Simulation summary

With LAK with a full core hole on r2SCAN geometries, we obtain for the O atom (of those within 4 Å) whose 1s level changes most at an O vacancy (charge 0) in amorphous Ga-Zn-O with Ga:Zn = 1:1 (remark: such values missed their lab check; a learned potential made the glass; some sites include a lasting rearrangement of the glass) a dispersion (1 s.d.) of oxygen K-edge X-ray absorption centroids across 32 sites of 0.19 eV, a center of gravity of the O K-edge absorption between 528 and 548 eV, averaged over the 10 sites with 2 Ga and 1 Zn nearest neighbors (1 eV broadening, calibrated against the experimental ZnO peak) of 538.62 eV, a center of gravity of the O K-edge absorption between 528 and 548 eV, averaged over the 6 sites with 2 Ga and 2 Zn nearest neighbors (1 eV broadening, calibrated against the experimental ZnO peak) of 538.82 eV, a spectral center of mass of the oxygen K-edge XAS within 528–548 eV, after 1 eV broadening and alignment to the measured ZnO peak, mean over the 4 oxygen sites 3-fold coordinated by gallium of 538.76 eV, a center of gravity of the O K-edge absorption between 528 and 548 eV, averaged over the 6 sites with 1 Ga and 2 Zn nearest neighbors (1 eV broadening, calibrated against the experimental ZnO peak) of 538.65 eV and a center of gravity of the O K-edge absorption between 528 and 548 eV, averaged over the 5 sites with 1 Ga and 3 Zn nearest neighbors (1 eV broadening, calibrated against the experimental ZnO peak) of 538.57 eV.
Calculations on the O atom (of those within 4 Å) whose 1s level changes most at an O vacancy (charge 0) in amorphous In-Ga-Zn-O (In:Ga:Zn = 4:1:1) with LAK with a full core hole on r2SCAN geometries (remark: such values missed their lab check; a learned potential made the glass; some sites may ionize in a larger cell; some sites aren't minima in HSE06; some sites include a lasting rearrangement of the glass) yield a dispersion (1 s.d.) of oxygen K-edge X-ray absorption centroids across 25 sites of 0.27 eV, a center of gravity of the O K-edge absorption between 528 and 548 eV, averaged over the 4 sites with 2 In and 1 Ga nearest neighbors (1 eV broadening, calibrated against the experimental ZnO peak) of 538.38 eV, a center of gravity of the O K-edge absorption between 528 and 548 eV, averaged over the 3 sites with 2 In and 1 Zn nearest neighbors (1 eV broadening, calibrated against the experimental ZnO peak) of 538.35 eV, a spectral center of mass of the oxygen K-edge XAS within 528–548 eV, after 1 eV broadening and alignment to the measured ZnO peak, mean over the 3 oxygen sites 3-fold coordinated by indium of 538.27 eV, a center of gravity of the O K-edge absorption between 528 and 548 eV, averaged over the 3 sites with 3 In and 1 Zn nearest neighbors (1 eV broadening, calibrated against the experimental ZnO peak) of 538.31 eV and a spectral center of mass of the oxygen K-edge XAS within 528–548 eV, after 1 eV broadening and alignment to the measured ZnO peak, mean over the 6 oxygen sites 4-fold coordinated by indium of 538.09 eV.